First-principles data

α-AlF3 (R-3c), B on Al's site by DD-RSH-CAM → distance from the B atom to its nearest neighbour, F (charge +2) 1.35 Å, displacement of the B atom from the lattice site (charge +2) 0.76 Å, distance from the B atom to its nearest neighbour, F (charge +1) 1.33 Å, displacement of the B atom from the lattice site (charge +1) 0.70 Å, distance from the B atom to its nearest neighbour, F (charge 0) 1.34 Å, displacement of the B atom from the lattice site (charge 0) 0.64 Å